Computed values

ScAlN₂ (R3̄m, no. 166), under biaxial strain of +2% in the (0001) plane, other dimensions fixed by LDA (remark: doubtful) => E(ε) − E(0) 13.96 meV per atom
Sn₂GeSi (P4̄m2, no. 115), under biaxial strain of +1% in the (001) plane, other dimensions fixed by PBEsol => E(ε) − E(0) 1.950 meV per atom, mean in-plane normal stress in the tension-positive convention 1.227 GPa
TlInN₂ (P3m1, no. 156), under biaxial strain of +2% in the (101̄0) plane, other dimensions fixed by PET-MAD-S 1.6 (machine-learned potential) => E(ε) − E(0) 10.46 meV per atom, mean in-plane normal stress in the tension-positive convention 4.834 GPa
InGa₃As₃Sb (Cm, no. 8), +4.5% uniaxial strain parallel to [001] by LDA => E(ε) − E(0) 14.17 meV per atom, uniaxial stress σ (positive in tension) 3.944 GPa
MnNiP (P6̄2m, no. 189), (101̄0) plane strained biaxially by +1.6% by PET-OMat-S (machine-learned potential) => E(ε) − E(0) 4.210 meV per atom, mean in-plane normal stress in the tension-positive convention 3.484 GPa
Cu₅NiSn₂ (Amm2, no. 38), under biaxial strain of -3% in the (010) plane, other dimensions fixed by PBEsol (remark: doubtful) => E(ε) − E(0) 26.48 meV per atom
CdZn4SSe4 (Imm2), +3.6% shear strain between [001] and [100] by Stillinger-Weber (force field) => E(ε) − E(0) 3.342 meV per atom, shear stress σ_s 1.311 GPa
Y2TaNbO8 (C2), -3% uniaxial strain along [010] by PBE => E(ε) − E(0) 7.251 meV per atom, uniaxial stress σ (positive in tension) -6.104 GPa